Compound	Space group	Functional	Result
Y4Ag3Au	P4/mmm, tetragonal	r²SCAN	states at the Fermi level per eV per atom of its element (Y 4d) 0.73; states at the Fermi level per eV per atom of its element (Ag 4d) 0.055; states at the Fermi level per eV per atom of its element (Au 5d) 0.068
C9H11BBrF4FeO2Sb	P-1	r2SCAN+rVV10	electrons per atom (filled shells, H 1s) 0.7; band centre from the valence band top (filled shells, H 1s) -5.36 eV; electrons per atom (filled shells, B 2p) 0.8; band centre from the valence band top (filled shells, B 2p) -6.13 eV; electrons per atom (filled shells, C 2p) 2.8; band centre from the valence band top (filled shells, C 2p) -4.30 eV
NiNTe	P21/c, monoclinic	r2SCAN+rVV10	plasma frequency 2.56 eV; rms Fermi velocity 3.48 ×10⁵ m/s; resistivity times mean free path 27.7 ×10⁻¹⁶ Ω m²; lowest plasma frequency 0.37 eV; highest plasma frequency 3.27 eV; resistivity times mean free path along best axis 17.1 ×10⁻¹⁶ Ω m²
Na2BaCoV2O8	P-3, trigonal	HSE06	theoretical least direct gap 3.93 eV
V4FeRu5	P4/mmm	r²SCAN	reflectance (450 nm) 64 %; reflectance (550 nm) 60 %; reflectance (633 nm) 59 %; reflectance (650 nm) 59 %
Sc4PtCu2Zn	R-3m	r²SCAN	reflectance (450 nm) 33 %; reflectance (550 nm) 41 %; reflectance (633 nm) 49 %; reflectance (650 nm) 51 %
Zn2Co3O8	P-1, triclinic	r2SCAN+U	electron mass (at 16° from [10−1]) 4.7 m_e; electron mass (at 16° from the normal to the ac plane) 14 m_e; electron mass (at 8° from [101]) 21 m_e
AmVO4	Fddd, orthorhombic	r²SCAN	electron mass (along a) 22 m_e; electron mass (along b) 22 m_e; electron mass (along c) 45 m_e